| Formula | Space group | Case | Method | Result |
|---|---|---|---|---|
| CeOBr | P6₃/mmc | - | HSE06 hybrid DFT | calculated lowest direct bandgap 3.01 eV |
| Li₄CrMn₂P₃ | P2₁/m | - | r2SCAN meta-GGA | net spin moment 0.00 μB/atom |
| MnFe₃Si | R3m | - | r2SCAN meta-GGA | net spin moment 1.92 μB/atom |
| Li₂Fe₅S₈ | P2 | - | r2SCAN meta-GGA | average volume per atom 21.1 Å³ per atom |
| Nb₂FeCoB₂ | Pmc2₁ | - | r2SCAN meta-GGA | bulk modulus K 258 GPa |
| ThMnCo₄ | P-6m2 | - | r2SCAN meta-GGA | theoretical density 9.83 g/cc; cohesive energy 4.77 eV/atom; density of states at the Fermi level 0.78 per eV per atom |
| Rb2NaSbBr6 | Fm-3m | - | HSEsol | net spin moment 0.00 μB/atom |
| CsV₂As₂ | I4/mmm | NSP calculation | r²SCAN+rVV10 | average volume per atom 24.0 Å³ per atom |